Computed values

At the DD-PBE0 on HSE06 geometries level, In on Ga's site next to Mn on Ga's site in wurtzite GaN [P63mc] (charge -1, spin 5/2, about Cs symmetry, nucleus: Ga with 4 N at 1.90 to 1.97 Å, 3.17 Å from the atom with the most spin) (remark: the isotropic part lacks core polarization) shows a gallium-69 contact hyperfine constant of 8.11 MHz and a ⁶⁹Ga anisotropic hyperfine parameter b (A∥ = a + 2b) of 0.63 MHz.
At the PBEsol on HSE06 geometries level, lithium incorporated on the gallium sublattice next to calcium incorporated on the gallium sublattice in β-Ga$_2$O$_3$ (charge 0, spin 1/2, on the Ga site with 4 O at a mean 1.84 Å and the Ga site with 6 O at a mean 2.00 Å, about C1 symmetry, nucleus: Ga with 6 O at 1.92 to 2.18 Å, 2.18 Å from the atom with the most spin) (remark: the isotropic part lacks core polarization) shows a gallium-69 contact hyperfine constant of -14.7 MHz and a ⁶⁹Ga anisotropic hyperfine parameter b (A∥ = a + 2b) of 0.91 MHz.
According to r2SCAN on HSE06 geometries, sodium incorporated on the magnesium sublattice next to gallium incorporated on the magnesium sublattice in periclase (MgO) (charge -1, spin 1/2, about C2v symmetry, nucleus: Ga with 6 O at 2.08 to 2.29 Å, part of the defect and with the most spin) (remark: this charge is never the stable one; the isotropic part lacks core polarization; in a test radical the isotropic part was over 25% off the all-electron value) has a gallium-69 contact hyperfine constant of 7899 MHz and a ⁶⁹Ga anisotropic hyperfine parameter b (A∥ = a + 2b) of 5.60 MHz.
At the HSE06 level, iridium incorporated on the gallium sublattice in monoclinic InGaZnO$_4$ [No. 10] (Ga and Zn ordered in rows, charge 0, spin 1, about Cs symmetry, nucleus: Ga with 5 O at 1.86 to 2.21 Å, 3.39 Å from the atom with the most spin, mean of 2 alike) (remark: the isotropic part lacks core polarization) shows a gallium-69 contact hyperfine constant of 49.4 MHz and a ⁶⁹Ga anisotropic hyperfine parameter b (A∥ = a + 2b) of 2.51 MHz.
At the PBEsol on HSE06 geometries level, tantalum incorporated on the gallium sublattice in zinc blende GaAs [No. 216] (charge +1, spin 1/2, about D2d symmetry, nucleus: Ga with 4 As at 2.45 Å, 8.02 Å from the atom with the most spin, mean of 8 alike) (remark: the isotropic part lacks core polarization) shows a gallium-69 contact hyperfine constant of 6.47 MHz and a ⁶⁹Ga anisotropic hyperfine parameter b (A∥ = a + 2b) of 0.30 MHz.
According to DD-PBE0 on HSE06 geometries, nitrogen incorporated on the oxygen sublattice next to gallium incorporated on the zirconium sublattice in monoclinic ZrO$_2$ (charge -1, spin 1/2, on the O site with 3 Zr at a mean 2.09 Å, about C1 symmetry, nucleus: Ga with 5 O at 1.93 to 2.16 Å and 1 N at 1.98 Å, part of the defect, 1.98 Å from the atom with the most spin) (remark: this charge is never the stable one; the isotropic part lacks core polarization) has a gallium-69 contact hyperfine constant of -150 MHz and a ⁶⁹Ga anisotropic hyperfine parameter b (A∥ = a + 2b) of 1.81 MHz.
According to DD-PBE0 on HSE06 geometries, gallium incorporated on the indium sublattice next to carbon incorporated on the oxygen sublattice in bixbyite In$_2$O$_3$ (charge +3, spin 1/2, on the In site with 6 O at a mean 2.19 Å, about C1 symmetry, nucleus: Ga with 3 O at 1.85 to 1.86 Å and 1 C at 1.91 Å, part of the defect, 3.31 Å from the atom with the most spin) (remark: probably depends on the cell's size; the isotropic part lacks core polarization) has a gallium-69 contact hyperfine constant of 6.18 MHz and a ⁶⁹Ga anisotropic hyperfine parameter b (A∥ = a + 2b) of 4.73 MHz.
At the DD-PBE0 on HSE06 geometries level, interstitial oxygen next to gallium incorporated on the aluminum sublattice in corundum (Al$_2$O$_3$) (charge -1, spin 1/2, about C1 symmetry, nucleus: Ga with 6 O at 1.90 to 2.15 Å, part of the defect, 4.08 Å from the atom with the most spin) (remark: this charge is never the stable one; the isotropic part lacks core polarization) shows a gallium-69 contact hyperfine constant of -47.4 MHz and a ⁶⁹Ga anisotropic hyperfine parameter b (A∥ = a + 2b) of 2.89 MHz.